formula, space group, case, theory, remark, result
cubic Nb3Sn, -, "substitutional strontium impurity at the niobium site, 1 in 24", MS-B86bl, doubtful: it includes the strain energy of another functional's geometry, substitution energy 3.4 eV
Sn2PtS6, "C2/m, no. 12", "2D form, 2 layers", r2SCAN+D3(BJ), -, cleavage energy 0.3 J/m2
In2AlPSb2, Cm, "Ga substituting for Al (next to 2 P and 2 Sb), 1 in 6", hybrid DFT (HSE06), -, calculated widest gap near the Fermi level 0.665 eV; calculated gap between filled and empty levels 0.665 eV
ScTe, "P63/mmc, no. 194", "substitutional chlorine impurity at the tellurium site (site 2 of 2), 1 in 16", MS0, -, density of states within about 0.4 eV of the Fermi level 0.632 states/eV per atom
enargite-type Cu3PSe4, -, "substitutional manganese impurity at the copper site (site 2 of 2), 1 in 12", DFT (r2SCAN), -, substitution energy -0.3 eV
Cs2NaUCl6, Fm-3m, -, hybrid DFT (HSE06), -, largest spin moment on one atom 2.913 μB
Ba2LiAg3In3Ge, "P-4m2, no. 115", -, DFT-PBEsol, -, volume 25 Å³/atom
Au5Ag6Zn(001) surface, "Immm, no. 71", 18.1 Å film, hybrid DFT (HSE06), doubtful: it includes the strain energy of another functional's geometry, surface energy 0.9 J/m2
Sc3AsTe, "P21/m, no. 11", -, PET-OMat-S (machine-learned potential), -, lowest optical phonon at the zone centre (negative if imaginary) 69.45 cm⁻¹
SnBiTe3, "P-31m, no. 162", -, rev-vdW-DF2, -, volume 36 Å³/atom
TaTe3, "P21/m, no. 11", -, r2SCAN+D3(BJ), -, lattice constant a 10.71 Å; lattice constant b 3.710 Å; lattice constant c 11.53 Å
ZnCu4NiSe8, R3m, -, DFT (r2SCAN), -, formation energy -0.1 eV/atom
LaCu6Si2, P4/mmm, "neutral Cu vacancy (8-fold site), 36-atom cell, from the pure elements", PET-OMat-S (machine-learned potential), -, formation energy 0.8 eV
Co3Cu, "P-6m2, no. 187", "substitutional aluminum impurity at the cobalt site (site 2 of 4), 4.17% Al", DFT-PBEsol, -, lattice constant a 2.465 Å; lattice constant c 16.26 Å; mean distance from the doped site to its 12 nearest neighbours 2.471 Å; change in volume per atom 0.727 %
Ca2CdI6, "P-31m, no. 162", "neutral vacant calcium site, 27-atom cell", rVV10, -, net spin moment of the cell 2 μB; largest spin moment on one atom 0.326 μB
Ra2CaWO6(110) surface, "Fm-3m, no. 225", 12.0 Å film, DFT (r2SCAN), -, mean distance to the nearest neighbour 2.146 Å; distance between the film's outermost nuclei 11.43 Å; shortest distance between two atoms 1.814 Å